## gamma''-iron mononitride
GGA-PBEsol results
density of states within about 0.2 eV of the Fermi level: 0.644 states/eV per atom
mean Fermi velocity: 3.715 10⁵ m/s

## LaPPb (space group P-6m2)
GGA-PBE results
density of states within about 0.2 eV of the Fermi level: 0.542 states/eV per atom
mean Fermi velocity: 5.075 10⁵ m/s